HSE06 predicts that the (100) facet of tetragonal Ag2HgSiSe4 [No. 121] (film 5.8 angstroms in thickness) has a computed lowest direct bandgap of 2.118 eV.
HSE12s predicts that an atomically thin sheet of tetragonal TlCdF2Br [No. 99] (layer number N = 1) has a computed lowest direct bandgap of 1.421 eV.